Computed values

- vacuum-separated HfO2 (111) slab containing 2 cation layers and constructed from the monoclinic structure (space group P21/c), with 4 adsorbed H2O per face in a 49 Å² surface unit cell: LDA on r2SCAN+rVV10 geometries (remark: not checked against measurements) energy relative to the bulk monoclinic (P21/c) phase and free H2O at 0 K -411.3 meV per cation
- substrate-free ZrO2 film with a thickness of 6 cation layers, cut parallel to the (010) plane of the polar Pca21 crystal, bulk P along [001], H2O surface density of 1 per 27 Å² on each of the two faces: HSE06 on r2SCAN+rVV10 geometries (remark: not checked against measurements) energy relative to the bulk monoclinic (P21/c) phase and free H2O at 0 K 271.9 meV per cation, energy of the crystal that it was cut from relative to the bulk monoclinic (P21/c) phase 62.7 meV per cation
- vacuum-separated Hf0.5Zr0.5O2 (010) slab containing 6 cation layers and constructed from the monoclinic structure (space group P21/c), alternating Hf and Zr planes, 2 H2O adsorbed per 27 Å² cell on each surface: one-shot HSE06 on r2SCAN+rVV10 orbitals and geometries (remark: not checked against measurements) energy relative to the bulk monoclinic (P21/c) phase and free H2O at 0 K -25.1 meV per cation